- Ir3In6Te(101) (No. 42): DFT-r2SCAN specific surface energy 1.00 J/m²